With ωB97M-V/C-PCM//B3LYP-D4 with no outer waters and a literature proton hydration energy, we obtain for [Ag(NH3)(H2O)3]⁺(aq) ⇌ [Ag(NH3)(OH)](aq) + 2 H2O + H⁺(aq) (remark: the same calculation in ωB97M-V/SMD missed its lab check) an ionisation constant pKa at 25 °C of 10.0.
With ωB97M-V/SMD//B3LYP-D4, we obtain for the intermediate in the aqueous cleavage of the Ga-N bond of [Ga(OH)3-NH2]⁻ (a cluster model of GaN in an alkali) by HF2⁻ (3 further explicit waters, etchant at 1 mol/L, a path on which the metal first binds the new group; at this point: with the bond whole and a new group other than water on the metal) (remark: continuum solvation is poor at so high a charge) a WBI of the Ga–N bond to the leaving group of 0.36, a q_IAO(central Ga) of 1.30 e, an IAO partial charge of the leaving nitrogen atom of -0.78 e and a bond order (Wiberg) of the new Ga–F linkage of 0.41.